hybrid DFT (HSE06) gives SrBa2N3H3 in No. 107 a computed smallest direct gap of 2.75 eV. a calculation of effective masses (r2SCAN on HSE06+D3's structure, without spin-orbit coupling) predicts that alpha-titanium nitride bromide in No. 59 (remark: or more) has an effective electron mass m_n* in the direction of largest mass of 50 m_e and a largest principal effective mass of holes of 50 m_e.